Simulation summary

1. K2AlF5 in P4/mmm: a fit to the RPA's screening (on r2SCAN's bands) inverse range of the screening 1.47 Å⁻¹
2. Sn3O4F4 in P-4m2: a fit to the RPA's screening (on r2SCAN's bands) inverse range of the screening 1.41 Å⁻¹
3. AsS7 in P1: a fit to the RPA's screening (on r2SCAN's bands) inverse range of the screening 1.20 Å⁻¹
4. monoclinic NbXeF₇ in P2₁/c, no. 14: a fit to the RPA's screening (on r2SCAN's bands) inverse range of the screening 1.30 Å⁻¹
5. rhombohedral NaSr₆O₆F in R-3, no. 148: a fit to the RPA's screening (on r2SCAN's bands) inverse range of the screening 1.36 Å⁻¹
6. tetragonal ordered Cd₀.₅Zn₀.₅GeP₂ in I-4, no. 82: a fit to the RPA's screening (on r2SCAN's bands) inverse range of the screening 1.24 Å⁻¹
7. SrGeO3 in Pm-3m: a fit to the RPA's screening (on r2SCAN's bands) inverse range of the screening 1.50 Å⁻¹
8. monoclinic CuHgZnBeAlTe₅ in C2, no. 5: a fit to the RPA's screening (on r2SCAN's bands) inverse range of the screening 1.17 Å⁻¹
9. orthorhombic ZnV₂O₆ in Cmce, no. 64: a fit to the RPA's screening (on r2SCAN's bands) inverse range of the screening 1.32 Å⁻¹
10. rhombohedral CsSnF₃ in R3m, no. 160: a fit to the RPA's screening (on r2SCAN's bands) inverse range of the screening 1.24 Å⁻¹
11. tetragonal CsBa₂Sr₂Ca₂H₅S₄ in I4/mmm, no. 139: a fit to the RPA's screening (on r2SCAN's bands) inverse range of the screening 1.22 Å⁻¹
12. R-Nb₂O₅ in C2/m, no. 12: a fit to the RPA's screening (on r2SCAN's bands) inverse range of the screening 1.32 Å⁻¹
13. rhombohedral ordered OsGe₀.₂₅Si₀.₇₅ in R3, no. 146: a fit to the RPA's screening (on r2SCAN's bands) inverse range of the screening 1.51 Å⁻¹
14. monoclinic ordered LiSr₁.₅Ca₀.₅YMg₅N₆ in C2/m, no. 12: a fit to the RPA's screening (on r2SCAN's bands) inverse range of the screening 1.31 Å⁻¹
15. MgO in Fm-3m: a fit to the RPA's screening (on r2SCAN's bands) inverse range of the screening 1.45 Å⁻¹
16. tetragonal MgGa₂Te₄ in I-4, no. 82: a fit to the RPA's screening (on r2SCAN's bands) inverse range of the screening 1.12 Å⁻¹
17. monoclinic Ti₂RuIr₂GeSi in Cc, no. 9: a fit to the RPA's screening (on r2SCAN's bands) inverse range of the screening 1.48 Å⁻¹
18. hexagonal YNb₃O₆ in P6₃22, no. 182: a fit to the RPA's screening (on r2SCAN's bands) inverse range of the screening 1.39 Å⁻¹
19. orthorhombic Ca₃AlAs₃ in Pnma, no. 62: a fit to the RPA's screening (on r2SCAN's bands) inverse range of the screening 1.20 Å⁻¹
20. hexagonal Ca₃Mg₂Te₅ in P6₃/mmc, no. 194: a fit to the RPA's screening (on r2SCAN's bands) inverse range of the screening 1.18 Å⁻¹
21. InAlCl4 in P212121: a fit to the RPA's screening (on r2SCAN's bands) inverse range of the screening 1.18 Å⁻¹
22. YCuSe2 in P3m1: a fit to the RPA's screening (on r2SCAN's bands) inverse range of the screening 1.26 Å⁻¹
23. tetragonal CsBe₄As₃ in P4/mmm, no. 123: a fit to the RPA's screening (on r2SCAN's bands) inverse range of the screening 1.23 Å⁻¹
24. trigonal Ga₂HfS₄ in P3m1, no. 156: a fit to the RPA's screening (on r2SCAN's bands) inverse range of the screening 1.26 Å⁻¹